glassy SiO2 of low density, reaction Si-O + H2 → Si-H + H-O of one molecule with one Si-O bond, single reaction site picked for a low TS: breaking bond 1.63 Å, first shell of attacked Si 4 O, first shell of leaving O 2 Si, angle at leaving atom 125° | r²SCAN+rVV10 (remark: not checked against measurements; the glass is a bond-switching model) | insertion energy of the intact molecule from the gas phase to a site beside the bond in the empty glass: -0.09 eV